DFT results

Q: What does r²SCAN molecular dynamics give for a recoiling N atom in Si3N4 (β-Si3N4 structure, off the threefold axes, bonded to 3 Si, 182-atom cell at 0 K, kicked about 3° off [0001], 34° from pointing at a bonded neighbour, on a line that passes 0.1 Å from the N atom 2.9 Å ahead, one trajectory after a recoil of 20.6 eV) (remark: an atom ends near the limit at which its site counts as vacant)?
A: The number of nitrogen vacancies remaining is 0.00 and the number of silicon vacancies remaining is 0.00.